[r2SCAN on HSE06 geometries] alpha-Al2O3 (R-3c), Ru on Al's site, charge +1, spin 1, about C1 symmetry, nucleus: Al with 6 O at 1.83 to 2.02 Å, 2.85 Å from the atom with the most spin (remark: the isotropic part lacks core polarization): isotropic ²⁷Al hyperfine coupling a = 7.67 MHz, axial ²⁷Al hyperfine coupling b (A∥ = a + 2b) = 0.96 MHz
[HSE06] aluminum nitride, complex formed by a Ti-on-Al substitution and a Li-on-Al substitution, charge +1, spin 1, about C1 symmetry, nucleus: Al with 4 N at 1.87 to 1.90 Å, 3.18 Å from the atom with the most spin (remark: the ground state is unsure; the isotropic part lacks core polarization): isotropic ²⁷Al hyperfine coupling a = -13.5 MHz, axial ²⁷Al hyperfine coupling b (A∥ = a + 2b) = 0.54 MHz